First-principles data

With ωB97M-V/SMD//B3LYP-D4 with no outer waters, we obtain for [Cd(C$_{6}$H$_{4}$O$_{2}$)$_{2}$(H$_{2}$O)$_{2}$]²⁻ in aqueous solution (distorted trigonal bipyramidal, singlet, ligand bound by 3 phenolic O; ligand, in any protonation state: catecholate) an intrinsic atomic orbital charge on Cd of 1.54 e, a mean intrinsic atomic orbital charge per catecholate ligand of -1.68 e, a mean intrinsic atomic orbital charge per water ligand of -0.09 e and an intrinsic atomic orbital charge on the most positive H of 0.407 e.